Calculations on S on O's site next to Zr on Si's site in α-quartz SiO2 (P3221) (net spin 0 μB at charge +2 and 1 μB at charge +1, in a metastable form at charge +2) with DD-r²SCAN (remark: it has rearranged away from the named sites; a lower electronic state was found; one vibration describes it poorly; such barriers missed their lab check, and real ones can be far lower) yield a Marcus barrier for electron capture in charge state +2 of 1.98 eV, a classical hole capture barrier at charge +1 from the configuration coordinate diagram of 0.05 eV and a ΔE<sub>b</sub> for h⁺ capture (Marcus), initial charge state +1 of 0.08 eV.
With DFT-r2SCAN, we obtain for a pair made of tantalum on the hafnium site and the hydrogen interstitial in ordered Hf<sub>0.5</sub>Zr<sub>0.5</sub>O<sub>2</sub> (Pc, #7) (total magnetic moment 0 μB for q = -2 and 1 μB for q = -3) (remark: from an extrapolated curve; such barriers missed their lab check, and real ones can be far lower) a Marcus barrier for electron capture in charge state -2 of 0.11 eV.
Calculations on interstitial Ta in wurtzite GaN (P63mc) (net spin 1 μB at charge +2 and 0 μB at charge +1, in a metastable form at charge +1) with DFT-HSE06 (remark: the same atoms are lower as another defect; a lower electronic state was found; the carrier changes its orbital on the way; such barriers missed their lab check, and real ones can be far lower) yield a Marcus barrier for electron capture in charge state +2 of 0.14 eV and a ΔE<sub>b</sub> for h⁺ capture (Marcus), initial charge state +1 of 2.25 eV.
With DFT-HSE06, we obtain for a pair made of magnesium on the silicon site and a carbon self-interstitial in 4H-SiC (Si k-site, spin moment 0 μB at q = +2, 1 μB at q = +1, not the ground-state structure at q = +2 but a metastable one) (remark: it has rearranged away from the named sites; the same atoms are lower as another defect; such barriers missed their lab check, and real ones can be far lower) a Marcus barrier for electron capture in charge state +2 of 2.39 eV, a classical hole capture barrier at charge +1 from the configuration coordinate diagram of 0.01 eV and a ΔE<sub>b</sub> for h⁺ capture (Marcus), initial charge state +1 of 0.01 eV.
With HISS, we obtain for an arsenic self-interstitial in zinc-blende GaAs (F-43m, #216) (overall spin moment 0 μB when the defect charge is +1, 1 μB when it is 0, metastable arrangement when it is +1) (remark: other motions may carry the capture; such barriers missed their lab check, and real ones can be far lower) a Marcus barrier for electron capture in charge state +1 of 1.15 eV.
Calculations on an oxygen vacancy defect in alpha-SnO (total magnetic moment 1 μB for q = +1 and 0 μB for q = 0) with DFT-r2SCAN (remark: one charge is never the lowest (negative U); the carrier changes its orbital on the way; from an extrapolated curve; such barriers missed their lab check, and real ones can be far lower) yield a Marcus barrier for electron capture in charge state +1 of 0.00 eV, a classical hole capture barrier at charge 0 from the configuration coordinate diagram of 0.10 eV and a ΔE<sub>b</sub> for h⁺ capture (Marcus), initial charge state 0 of 0.10 eV.
With DFT-r2SCAN, we obtain for scandium on the tin site in rutile SnO<sub>2</sub> (P4<sub>2</sub>/mnm, #136) (total magnetic moment 1 μB for q = 0 and 0 μB for q = -1) (remark: depends on the cell's size; such barriers missed their lab check, and real ones can be far lower) a Marcus barrier for electron capture in charge state 0 of 1.60 eV, a classical hole capture barrier at charge -1 from the configuration coordinate diagram of 0.03 eV and a ΔE<sub>b</sub> for h⁺ capture (Marcus), initial charge state -1 of 0.03 eV.
Calculations on chromium on the indium site in zinc-blende InP (total magnetic moment 2 μB for q = +1 and 3 μB for q = 0) with DFT-r2SCAN (remark: may be a broken-symmetry spin state; such barriers missed their lab check, and real ones can be far lower) yield a Marcus barrier for electron capture in charge state +1 of 0.40 eV, a classical hole capture barrier at charge 0 from the configuration coordinate diagram of 0.03 eV and a ΔE<sub>b</sub> for h⁺ capture (Marcus), initial charge state 0 of 0.02 eV.
With DD-r²SCAN, we obtain for Sn on C's site next to a vacancy of C in C (Fd-3m) (net spin 1 μB at charge +1 and 2 μB at charge 0) (remark: such barriers missed their lab check, and real ones can be far lower) a ΔE<sub>b</sub> for h⁺ capture (Marcus), initial charge state 0 of 2.28 eV.
Calculations on bromine on the oxygen site in bixbyite In<sub>2</sub>O<sub>3</sub> (total magnetic moment 1 μB for q = +2 and 0 μB for q = +1) with DFT-HSE06 (remark: the host also self-traps holes; from an extrapolated curve; such barriers missed their lab check, and real ones can be far lower) yield a ΔE<sub>b</sub> for h⁺ capture (Marcus), initial charge state +1 of 0.12 eV.
With HISS, we obtain for a pair made of phosphorus at a substitutional site and phosphorus at a substitutional site in diamond-cubic Ge (Fd-3m, #227) (total magnetic moment 1 μB for q = +1 and 0 μB for q = 0) (remark: the pair isn't bound at some charges; such barriers missed their lab check, and real ones can be far lower) a Marcus barrier for electron capture in charge state +1 of 0.16 eV, a classical hole capture barrier at charge 0 from the configuration coordinate diagram of 0.14 eV and a ΔE<sub>b</sub> for h⁺ capture (Marcus), initial charge state 0 of 0.09 eV.
Calculations on a pair made of hafnium on the indium site and a gallium vacancy defect in InGaZnO<sub>4</sub> (P2/m, #10) (cation-ordered model, 6-fold O-coordinated In site, mean neighbour distance 2.19 Å, spin moment 3 μB at charge +3 and 2 μB at charge +2) with DFT-HSE06 (remark: the same atoms are lower as another defect; the spin is unsure; the carrier changes its orbital on the way; such barriers missed their lab check, and real ones can be far lower) yield a Marcus barrier for electron capture in charge state +3 of 0.57 eV, a classical hole capture barrier at charge +2 from the configuration coordinate diagram of 0.06 eV and a ΔE<sub>b</sub> for h⁺ capture (Marcus), initial charge state +2 of 0.07 eV.
With DD-r²SCAN, we obtain for C on Si's site next to interstitial H in zinc-blende SiGe (F-43m) (an ordered alloy, net spin 0 μB at charge +1 and 1 μB at charge 0) (remark: the same atoms are lower as another defect; other motions may carry the capture; such barriers missed their lab check, and real ones can be far lower) a Marcus barrier for electron capture in charge state +1 of 2.00 eV.
Calculations on a pair made of aluminum at a substitutional site and selenium at a substitutional site in Si-I (total magnetic moment 0 μB for q = +1 and 1 μB for q = 0) with HISS (remark: such barriers missed their lab check, and real ones can be far lower) yield a Marcus barrier for electron capture in charge state +1 of 0.14 eV.
Calculations on a pair made of silicon on the hafnium site and silicon on the hafnium site in m-HfO<sub>2</sub> (total magnetic moment 1 μB for q = +1 and 0 μB for q = 0) with DD-r²SCAN (remark: from an extrapolated curve; such barriers missed their lab check, and real ones can be far lower) yield a Marcus barrier for electron capture in charge state +1 of 2.00 eV.
With DFT-HSE06, we obtain for interstitial P in zinc-blende GaP (F-43m) (net spin 0 μB at charge +1 and 1 μB at charge 0, in a metastable form at charge 0) (remark: the carrier changes its orbital on the way; such barriers missed their lab check, and real ones can be far lower) a ΔE<sub>b</sub> for h⁺ capture (Marcus), initial charge state 0 of 0.80 eV.
With DFT-HSE06, we obtain for palladium on the gallium site in β-Ga<sub>2</sub>O<sub>3</sub> (gallium site having 6 oxygen neighbours, mean distance 2.00 Å, excess of spin-up over spin-down worth 1 μB at charge 0 and 2 μB at charge -1) (remark: the host also self-traps holes; such barriers missed their lab check, and real ones can be far lower) a ΔE<sub>b</sub> for h⁺ capture (Marcus), initial charge state -1 of 0.70 eV.
Calculations on technetium on the magnesium site in MgO (Fm-3m, #225) (total magnetic moment 2 μB for q = +3 and 3 μB for q = +2) with DFT-r2SCAN (remark: one charge would lose its carrier to a band; from an extrapolated curve; such barriers missed their lab check, and real ones can be far lower) yield a ΔE<sub>b</sub> for h⁺ capture (Marcus), initial charge state +2 of 0.47 eV.
Calculations on Co on Ti's site in rutile TiO2 (P42/mnm) (net spin 1 μB at charge 0 and 2 μB at charge -1, in a metastable form at charge -1) with HISS (remark: the same atoms are lower as another defect; a lower electronic state was found; depends on the cell's size; such barriers missed their lab check, and real ones can be far lower) yield a Marcus barrier for electron capture in charge state 0 of 0.97 eV.
Calculations on gallium on the zirconium site in monoclinic ZrO<sub>2</sub> (total magnetic moment 1 μB for q = 0 and 0 μB for q = -1) with HISS (remark: the same atoms are lower as another defect; the carrier changes its orbital on the way; the host also self-traps holes; such barriers missed their lab check, and real ones can be far lower) yield a ΔE<sub>b</sub> for h⁺ capture (Marcus), initial charge state -1 of 0.00 eV.